| Formula | Symmetry | Method | ΔE = E(FM) − E(lowest order, noncollinear included) [meV per magnetic atom] |
|---|---|---|---|
| rhombohedral CrCuS$_{2}$ | R3m | r2SCAN+rVV10 | 4 |
| orthorhombic ScFeLi$_{2}$O$_{4}$ | Imma | r2SCAN+U | 6 |